LAK on r2SCAN geometries gives an O atom (neighbours Ga at 2.04 Å (which has 5 O), In at 2.08 Å (5 O), Zn at 2.17 Å (5 O), In at 2.21 Å (5 O); 3.84 Å from the defect) at an O vacancy holding one H (charge +1; as H on metal; the missing O was bonded to 2 In and 1 Ga; nearest metals Ga at 1.9 Å, In at 2.3 Å, In at 2.6 Å, Zn at 2.8 Å and In at 3.1 Å) in amorphous InGaZnO4 (cooled at 270 K/ps) (remark: such values missed their lab check; a learned potential made the glass) a quadrupole coupling C_Q of ¹⁷O of -1.94 MHz and a field-gradient asymmetry η of 0.81.

HSE06 on r2SCAN geometries gives an O atom (bonded to 3 In; 2.48 Å from the defect) at an O vacancy (charge 0; the missing O was bonded to 1 In and 2 Ga; nearest metals Ga at 1.4 Å, In at 1.9 Å, Ga at 2.0 Å, In at 3.5 Å and In at 3.6 Å) in amorphous indium gallium zinc oxide with an atomic ratio of In:Ga:Zn = 4:1:1 (remark: such values missed their lab check; a learned potential made the glass) a quadrupole coupling C_Q of ¹⁷O of 5.43 MHz.